First-principles data

formula  case  method  remark  result
CH₃C(CH)O* → CH₃CCH* + O* on the Al-terminated NiAl(100) surface  -  rev-vdW-DF2  the surface itself rearranges  breaking C-O bond distance at the TS 1.85 angstrom; absolute value of the transition-state imaginary frequency, frozen slab 282 cm⁻¹; q_ads(TS), net Bader charge -3.03 e; change in forward activation energy on including zero-point energy -0.07 eV
clean (010)-oriented β-Ga₂O₃ surface  etch step *Ga + *OH + HBr(g) → *Ga-Br + H2O(g) (HBr turning OH into H2O; once the site has reacted with 1 HBr), in-plane cell area of 1.37 nm²  transition-state theory on r²SCAN+rVV10  not checked against measurements; a barrierless path may exist; the barrier may be largely the molecule's release from another site; the surface is metastable, as it has a lower form  base-10 logarithm of the reaction rate in s⁻¹ per unoccupied site, starting from the gaseous reactant at 1 Torr and 250 °C 4.2; base-10 logarithm of the reaction rate in s⁻¹ per unoccupied site, starting from the gaseous reactant at 1 Torr and 600 °C 3.6; log10 k (k in s⁻¹, reaction from the adsorbed state, 25 °C) 4.5; log10 k (k in s⁻¹, reaction from the adsorbed state, 250 °C) 7.8; log10 k (k in s⁻¹, reaction from the adsorbed state, 600 °C) 9.6
the reaction CH3N* → CH2N* + H* on Al/Cu-terminated θ-CuAl2(101)  -  harmonic transition-state theory on optB88-vdW//rev-vdW-DF2  the same calculation in rev-vdW-DF2 missed its lab check on barriers  base-10 logarithm of the forward reaction rate constant in s⁻¹ at 200 °C -0.6; base-10 logarithm of the forward reaction rate constant in s⁻¹ at 300 °C 1.8; base-10 logarithm of the forward reaction rate constant in s⁻¹ at 400 °C 3.4; log10 of the reverse rate constant in s⁻¹ at 300 °C, per site at unit coverages 6.0
clean AlN(000-1)-2×2 with Al adatoms  reaction Al(CH3)3(g) → Al(CH3)2* + CH3* (dissociative adsorption; Al(CH3)2 goes to the N rest atom and CH3 to the Al adatom) at an adatom and the nearest rest atom (bare Al and bare N), 1.00 nm² cell  HSE06-D3(BJ)//r²SCAN+rVV10  not checked against measurements; other bonds change too  energy of the product relative to the separated reactants -5.95 eV
α-cristobalite SiO₂(101) slab with single (Q3) silanols at a coverage of 4.9 nm⁻²  C atom (in C9H24N3O3Zr; bonded to 2 H, N and C; one of 2 alike) of the adsorbed product of the step O-Zr(NEtMe)3* + O3 → O-Zr(NEtMe)2(NMeCHMe-OOOH)* (earlier: Zr(NEtMe)4 binds at O-H and loses NEtMe as HNEtMe), surface coverage 0.61 nm⁻²  r²SCAN+rVV10  the product may have lower forms  carbon–hydrogen bond length 1.10 angstrom; carbon–nitrogen bond length 1.45 angstrom; bond distance R(C–C) 1.52 angstrom; z − z(top heavy atom of the adsorbate-free surface) 2.6 angstrom
Si(100)-(2×1) with F-saturated dimers (1 F on each dimer Si)  one impact of a neutral 50 eV Ar atom, impact at θi = 75°, aimed 1.24 Å off F lying 1.5 Å above the top and 0.74 Å off F lying 1.5 Å above the top, slab held at 0 K, depths counted downward from the highest host atom, negative above it  r²SCAN molecular dynamics  one trajectory, not a mean  E_kin of the slab at 98.2 fs 2.48 eV; E_kin of the slab at 138.9 fs 2.50 eV; E_kin of the slab at 516.9 fs 1.89 eV
single Co adatom at a square-microfacet (A-type) step on the Pt(111) surface  -  transition-state theory on r²SCAN+rVV10 with PBEsol's prefactor  this method missed its lab check on barriers; the slab's magnetism may be an artefact  terrace hopping rate per path at 25 °C 3.4e+09 s⁻¹; terrace hopping rate per path at 100 °C 1.3e+10 s⁻¹; terrace hopping rate per path at 250 °C 6.4e+10 s⁻¹; terrace hopping rate per path at 400 °C 1.5e+11 s⁻¹
hydroxylated monoclinic HfO₂(001) slab carrying 7.6 bridging OH groups per square nanometer  band of the antisymmetric Hf-O stretch of O bonded to three Hf (the 2nd highest in wavenumber of 3 such; one mode per cell) at the reacting site before the step O-H* + (O)2HfCl2* → (O)3HfCl* + HCl (earlier: HfCl4 binds at O-H and loses Cl as HCl, then the grafted group loses Cl as HCl to another O-H; one surface proton had also moved), simulation cell of 1.1 nm²  rev-vdW-DF2  not checked against measurements  out-of-plane IR intensity per cell 0.5 km/mol